Calculated properties

the isolated neutral He–Tc diatomic system (lowest-energy electronic solution found, head-on encounter, energy as E$_{CM}$) was studied in scalar-relativistic LDA (remark: not checked against measurements), where its distance of closest approach (at 1000 eV) equals 0.265 Å and its distance of closest approach (at 3000 eV) equals 0.149 Å.